First-principles data

1. Mg<sub>4</sub>Ag<sub>2</sub>Zn<sub>3</sub> (space group P-3m1, no. 164): DFT (r2SCAN) interband part of Im ε(ω) at a photon energy of 3 eV 6.3, interband part of Im ε(ω) at a photon energy of 5 eV 1.5
2. Zr<sub>2</sub>CoRhBi<sub>2</sub> (space group Pm, no. 6): r²SCAN + SOC r2SCAN E<sub>g</sub> w/ SOC 0.81 eV
3. Li<sub>3</sub>YBr<sub>6</sub> (space group C2/c, no. 15): r²SCAN+rVV10 shifted to the HSE06 gap refractive index n (λ → ∞) 1.85, optical dielectric constant 3.41, 589 nm refractive index 1.88, optical anisotropy Δn in the long-wavelength limit 0.016, Δn at 589 nm 0.017, Abbe number 33
4. Zn<sub>3</sub>InGa<sub>3</sub> (space group P6<sub>3</sub>/mmc, no. 194): DFT (r2SCAN) L* value 94, a* (CIELAB colour) 0.00, b* (CIELAB color) 0.00, CIELAB chroma C* 0.00
5. BrF<sub>4</sub>·2HF (space group Pc, no. 7): r²SCAN+rVV10 shifted to the HSE06 gap index of refraction at 40° to the a-axis for a wavelength of 589 nm 1.53, real part of the refractive index for E ∥ b at 589 nm 1.65, index of refraction at 589 nm for light polarized 32° from the c-axis 1.73
6. MgNiP (space group P4/nmm, no. 129): DFT (r2SCAN) elastic stiffness C11 195 GPa, elastic stiffness C12 61.0 GPa, elastic stiffness C13 82.6 GPa, elastic stiffness C33 208 GPa, elastic stiffness C44 70.5 GPa, elastic stiffness C66 48.2 GPa
7. PtIrO<sub>4</sub> (space group P2/m, no. 10): DFT (r2SCAN) net magnetization 0.00 μ_B/atom
8. Pd<sub>5</sub>Se (space group Cmmm, no. 65): DFT (r2SCAN) density of states at the Fermi level 0.75 per eV per atom
9. Rb4Au2BrCl (space group P2/m): r²SCAN+rVV10 hole effective mass along [010] 2.5 mₑ, m<sub>h</sub>* (∥ a) 2.7 mₑ
10. Cs<sub>3</sub>KTc<sub>2</sub>O<sub>8</sub> (space group C2/m, no. 12): r²SCAN shifted to the HSE06 gap index of refraction at 7° to the a-axis for a wavelength of 589 nm 1.38, real part of the refractive index for E ∥ b at 589 nm 1.65, refractive index at 589 nm nearly normal to the ab plane 1.71
11. TiFeNiPt (space group Pmmm, no. 47): DFT (r2SCAN) density of states at the Fermi level 0.34 per eV per atom
12. MoAlB MAB phase: DFT (r2SCAN) density of states at the Fermi level 0.22 per eV per atom